Task: estimate the SOGGA result for Zr3Pt4Ge4 (Immm) (on the lattice of Zr3Ni4Ge4).
Answer: density of states within about 0.4 eV of the Fermi level 0.292 states/eV per atom

Q: What does vdW-DF-cx give for Hf4Se7Te (P3m1) (-3% biaxial strain in the (0001) plane)?
A: The density of states within about 0.4 eV of the Fermi level is 0.179 states/eV per atom.

Task: estimate the GGA-PBEsol result for tetragonal Pd2AuIn (P42/mmc, #131).
Answer: density of states within about 0.4 eV of the Fermi level 0.345 states/eV per atom

Q: What does optB88-vdW give for rhombohedral MgCr3VTe8 (R3m, #160)?
A: The density of states within about 0.4 eV of the Fermi level is 0.392 states/eV per atom, the spin polarisation near the Fermi level is 57.95 % and the largest spin moment on one atom is 2.967 μB.